Computed values

Calculations on trigonal Na2ThP2 in P-3m1 with r2SCAN meta-GGA yield an a-axis lattice constant of 4.386 Å and a lattice parameter c of 7.378 Å.

With r2SCAN meta-GGA, we obtain for Lu substituting for Sc in LaSc2Zn in P4/mmm (1 in 16) an a-axis lattice constant of 3.382 Å, a lattice parameter c of 8.700 Å, an average distance from the impurity site to the 13 nearest atoms of 3.329 Å and a change in cell volume per atom of 0.602 %.

With r2SCAN meta-GGA, we obtain for ScZrSnC in P-6m2 an a-axis lattice constant of 3.373 Å and a lattice parameter c of 14.72 Å.

With DFT (PBEsol), we obtain for Fr3LuF6 in I4/m an a-axis lattice constant of 6.869 Å and a lattice parameter c of 10.10 Å.

Calculations on hexagonal IrZnIn2 in P6_3/mmc with r2SCAN meta-GGA yield an a-axis lattice constant of 4.442 Å, a lattice parameter c of 8.609 Å, a volumetric mass density of 11.00 g/cm^3, an average nearest-neighbor distance of 2.712 Å and a minimum distance between any two atoms of 2.565 Å.

With r2SCAN meta-GGA, we obtain for a Ga substitutional on Mg (site 2 of 2) in orthorhombic Mg3V2O8 in Cmce (1 in every 6 substituted) an a-axis lattice constant of 6.001 Å, a lattice parameter b of 11.43 Å, a lattice parameter c of 8.285 Å, an average distance from the impurity site to the 6 nearest atoms of 2.003 Å and a change in cell volume per atom of -0.658 %.

Calculations on an Au substitutional on Cu in tetragonal Y3Cu in P4/mmm (25% Au doping) with r2SCAN meta-GGA yield an a-axis lattice constant of 3.510 Å, a lattice parameter c of 8.967 Å, an average distance from the impurity site to the 8 nearest atoms of 3.049 Å and a change in cell volume per atom of 1.459 %.

With r2SCAN meta-GGA, we obtain for rhombohedral K2TlAsCl6 in R3 an a-axis lattice constant of 7.554 Å and a lattice parameter c of 19.02 Å.

Calculations on tetragonal MnFe2PdNi2 in P4mm with DFT (PBEsol) yield an a-axis lattice constant of 2.607 Å, a lattice parameter c of 10.53 Å, a volumetric mass density of 9.066 g/cm^3, an average nearest-neighbor distance of 2.503 Å and a minimum distance between any two atoms of 2.476 Å.

With DFT (PBEsol), we obtain for orthorhombic EuPt2Si2 in Fmmm an a-axis lattice constant of 5.596 Å, a lattice parameter b of 6.220 Å and a lattice parameter c of 9.962 Å.

With r2SCAN meta-GGA, we obtain for a W substitutional on Nb in tetragonal SrNbIr2Al in I-4m2 (1 in every 5 substituted) an a-axis lattice constant of 4.268 Å, a lattice parameter c of 10.97 Å, an average distance from the impurity site to the 4 nearest atoms of 2.529 Å and a change in cell volume per atom of -0.507 %.

With r2SCAN meta-GGA, we obtain for Co substituting for Ni in Ba3Ni2O6 in I4/mmm (1 in 8) an a-axis lattice constant of 3.912 Å, a lattice parameter c of 21.57 Å, an average distance from the impurity site to the 5 nearest atoms of 1.893 Å and a change in cell volume per atom of 0.559 %.

With r²SCAN+D3(BJ), we obtain for Br substituting for Se (site 2 of 3) in Ga8TeSe3S4 in P1 (1 in 6) an a-axis lattice constant of 3.719 Å, a lattice parameter b of 6.419 Å, a lattice parameter c of 16.46 Å, an average distance from the impurity site to the 3 nearest atoms of 2.718 Å and a change in cell volume per atom of 0.215 %.

Calculations on an Al substitutional on Ge (site 2 of 2) in orthorhombic ordered V3Sn0.25Ge0.75 in Pmmm (1 in every 6 substituted) with r2SCAN meta-GGA yield an a-axis lattice constant of 4.764 Å, a lattice parameter b of 4.820 Å, a lattice parameter c of 9.595 Å, an average distance from the impurity site to the 12 nearest atoms of 2.690 Å and a change in cell volume per atom of 0.406 %.

With r2SCAN meta-GGA, we obtain for a Cd substitutional on Au in cubic LaAuCu4 in F-43m (1 in every 4 substituted) an a-axis lattice constant of 7.263 Å, an average distance from the impurity site to the 16 nearest atoms of 3.045 Å and a change in cell volume per atom of 1.032 %.

Calculations on cubic ScTaCr4 in F-43m with r2SCAN meta-GGA yield an a-axis lattice constant of 6.959 Å.